Formula; Symmetry; Functional; Result
NiPt8Au2; C2/m; r2SCAN + SOC; "magneto-crystalline anisotropy energy density K_MCA 0.38 MJ/m³; magnetocrystalline anisotropy energy 0.40 meV per magnetic atom"
Li4AlIrO6; C2; r2SCAN; "electric field gradient Vzz at Ir -26.9 ×10²¹ V/m²; Ir quadrupolar asymmetry parameter ηQ 0.38"